Simulation summary

[GW (G0W0@PBE)] ordered Mg0.5Zn0.5O (No. 115), +2.4% biaxial strain in the (100) plane: theoretical bandgap = 3.32 eV; vs lab value: Mg0.5Zn0.5O (alloy): band gap = 4.5 eV (film, metastable solid solution)
[DFT (PBE)] Sn2CSi5 (No. 6): theoretical bandgap = 0.00 eV
[mBJ] anatase HfO2 (No. 141): theoretical bandgap = 6.00 eV; vs lab value: HfO2 (phase not stated): band gap = 5.68 eV (approximate value)
[GLLB-SC] W2MoSe6, sheet, on the lattice of W2MoS6: theoretical bandgap = 2.08 eV
[DFT (PBE)] Sr2HfZrO6 (No. 87): theoretical bandgap = 3.89 eV
[HSE06@PBE] tetragonal KNbO3, +2% uniaxial strain along [100]: theoretical bandgap = 3.42 eV
[optB88-vdW] hexagonal VSi2: theoretical bandgap = 0.00 eV; vs lab value: band gap = 0 eV (a metal, no gap)
[GW (G0W0@PBE)] GaP: theoretical bandgap = 2.23 eV; vs lab value: band gap = 2.25 eV (zincblende, 300 K)